Simulation summary

the reaction CHCHO* → CHCO* + H* on Mo(111)
functional: r2SCAN+rVV10//rev-vdW-DF2
remark: not checked against measurements
ΔrE for separately adsorbed species: -0.61 eV

the reaction CH4* → CH3* + H* on Ru(0001) precovered with 13.8 CH per nm², 1.02 nm² cell
functional: optB88-vdW//rev-vdW-DF2
remark: not checked against measurements
ΔrE for separately adsorbed species: 1.78 eV